With scalar-relativistic r2SCAN, we obtain for a pair of neutral K and Ir atoms in vacuum (unrestricted formalism, lowest electronic state obtained) a ⟨S²⟩ at 2.2 Å of 2.02.

Calculations on a pair of neutral Cs and W atoms in vacuum (unrestricted formalism, lowest electronic state obtained) with scalar-relativistic r2SCAN yield a ⟨S²⟩ at 0.9 Å of 0.76, a ⟨S²⟩ at 1 Å of 0.76, a ⟨S²⟩ at 1.1 Å of 0.76, a ⟨S²⟩ at 1.2 Å of 3.76, a ⟨S²⟩ at 1.3 Å of 3.77 and a ⟨S²⟩ at 1.4 Å of 3.76.